Computed values

| formula | space group | functional | remark | result |
|---|---|---|---|---|
| potassium oxide (K2O) | Pnma, no. 62 | PBEsol | without LO-TO splitting | highest phonon wavenumber at q = 0 (without LO–TO splitting) 318 cm-1 |
| ferrous pyrophosphate (Fe2P2O7) | C2/m, no. 12 | r2SCANh | doubtful: the run may have ended in a false, metastable or unconverged electronic or spin state | calculated energy gap 0.91 eV |